First-principles data

DFT (LDA) gives TiVO4 (space group Pmn21) a maximum site-projected spin moment of 0.813 Bohr magnetons.
DFT-r2SCAN predicts that Li2Mn3VO8 (space group Cmc21) has a maximum site-projected spin moment of 3.700 Bohr magnetons.